First-principles data

the reaction acac* + H2O* → Hacac* + OH* on Rh(100), Hacac: acetylacetone (enol), acac: acetylacetonate
functional: optB88-vdW//rev-vdW-DF2
remark: the same calculation in rev-vdW-DF2 missed its lab check
activation energy relative to the separately adsorbed reactants: 0.14 eV

the reaction CH2C(O)O* + O* → CHC(O)O* + OH* on Ir(100)
functional: r²SCAN+rVV10//rev-vdW-DF2
remark: the same calculation in rev-vdW-DF2 missed its lab check
activation energy relative to the separately adsorbed reactants: 1.24 eV